{"formula": "free-standing Hf0.5Zr0.5O2 slab (parent phase: monoclinic P21/c, orientation: (-111), cation layers: 6)", "case": "Hf and Zr on alternating cation planes, unpassivated surfaces, 1 Be_Hf and 1 V_O per 44 Å² supercell, dopants in the next-to-outermost cation layer", "xc": "LDA on r2SCAN+rVV10 geometries", "remark": "not checked against measurements; includes a move of the O vacancy to the surface", "solution energy per Be, taking up wurtzite BeO and giving off monoclinic HfO2 [eV per Be]": 2.455, "change in vacuum-level offset upon doping (face nearer the dopants minus far face) [eV]": -0.24}